Simulation summary

Within optB86b-vdW, rhombohedral Bi4Po3 in R-3m, rhombohedral is found to have a total magnetic moment per atom of 0.0 μ_B/atom.

orthorhombic NaMgN in Pnma, orthorhombic was studied in r2SCAN, where its total magnetic moment per atom equals 0.0 μ_B/atom.

Within r2SCAN, hexagonal Sc3Zr2Si3 in P63/mcm, hexagonal is found to have a total magnetic moment per atom of 0.0 μ_B/atom.

Within r2SCAN, cubic KInH3 in Pm-3m, cubic is found to have a total magnetic moment per atom of 0.0 μ_B/atom.

LaB3N4 in P-62c was studied in r2SCAN, where its total magnetic moment per atom equals 0.0 μ_B/atom.

Within r2SCAN+rVV10, triclinic Ca2CrN3 in P-1, triclinic is found to have a total magnetic moment per atom of 0.0 μ_B/atom.

monoclinic NaMgBeF5 in C2/c, monoclinic was studied in r2SCAN, where its total magnetic moment per atom equals 0.0 μ_B/atom.

Within vdW-DF3-opt2, hexagonal K3As (tripotassium arsenide) in P63/mmc, hexagonal is found to have a total magnetic moment per atom of 0.0 μ_B/atom.

Within r2SCAN, hexagonal LiY3SiSe6S in P63, hexagonal is found to have a total magnetic moment per atom of 0.0 μ_B/atom.

Within r2SCAN+rVV10, bcc thallium metal is found to have a total magnetic moment per atom of 0.0 μ_B/atom.

Within r2SCAN+rVV10, NaTlTe in P4/nmm is found to have a total magnetic moment per atom of 0.0 μ_B/atom.

BaCa(BO3)F in P-62m was studied in r2SCAN, where its total magnetic moment per atom equals 0.0 μ_B/atom.